DFT results

crystal & symmetry & theory & E$_{f}$ [eV atom⁻¹] \\
\hline
W$_{4}$Re$_{3}$MoSn$_{4}$ & Amm2, no. 38 & DFT (PBEsol) & 0.07 \\